DFT results

Sn4PtY2 (Amm2) | DFT-r2SCAN | electronic DOS at the Fermi energy 0.29 per eV per atom
Pd2Co3La8 (C2/m) | DFT-r2SCAN | electronic DOS at the Fermi energy 0.79 per eV per atom
VTi2C2 (Cmcm) | DFT-r2SCAN | electronic DOS at the Fermi energy 0.51 per eV per atom
Ti9W4Co (P63/mmc) | DFT-r2SCAN | electronic DOS at the Fermi energy 1.05 per eV per atom
La8CSe4S3 (R-3m) | r2SCAN+rVV10 | electronic DOS at the Fermi energy 0.44 per eV per atom
GaPdNiLa (P-3m1) | DFT-r2SCAN | electronic DOS at the Fermi energy 0.56 per eV per atom
Pd4FeMn (Cmmm) | DFT-r2SCAN | electronic DOS at the Fermi energy 0.48 per eV per atom
VRh2Ir (Cmcm) | DFT-r2SCAN | electronic DOS at the Fermi energy 0.48 per eV per atom
Ru2Ca3SrO8 (Iba2) | DFT-r2SCAN | electronic DOS at the Fermi energy 0.19 per eV per atom
YCo2Zn4 (I4/mmm) | DFT-r2SCAN | electronic DOS at the Fermi energy 0.40 per eV per atom
Sn2CuCa (Immm) | DFT-r2SCAN | electronic DOS at the Fermi energy 0.29 per eV per atom
layered double perovskite Co2LaBaO6 | r2SCAN+U | electronic DOS at the Fermi energy 0.16 per eV per atom
Ga5Zn6Ca3 (Pmmn) | DFT-r2SCAN | electronic DOS at the Fermi energy 0.27 per eV per atom
Au6HfMg5 (Immm) | DFT-r2SCAN | electronic DOS at the Fermi energy 0.34 per eV per atom
CaMgCu2Ga2 (P-3m1) | DFT-r2SCAN | electronic DOS at the Fermi energy 0.34 per eV per atom
CuPd5Ni4 (P4/mmm) | DFT-r2SCAN | electronic DOS at the Fermi energy 1.12 per eV per atom
BiAg5Mg6 (Immm) | DFT-r2SCAN | electronic DOS at the Fermi energy 0.28 per eV per atom
Pd2Y2Si3 (Cmcm) | DFT-r2SCAN | electronic DOS at the Fermi energy 0.42 per eV per atom
RuLa2P (Amm2) | DFT-r2SCAN | electronic DOS at the Fermi energy 0.72 per eV per atom
BaPd6In12 (R-3m) | DFT-r2SCAN | electronic DOS at the Fermi energy 0.41 per eV per atom
Zr6GeAs3P2 (C2/m) | DFT-r2SCAN | electronic DOS at the Fermi energy 0.40 per eV per atom
InEu3O (Pm-3m) | r2SCAN+rVV10 | electronic DOS at the Fermi energy 1.80 per eV per atom
Zn5Cu2Hf4 (P2/m) | DFT-r2SCAN | electronic DOS at the Fermi energy 0.64 per eV per atom
Au3PdLa2Ge4 (P-4m2) | DFT-r2SCAN | electronic DOS at the Fermi energy 0.44 per eV per atom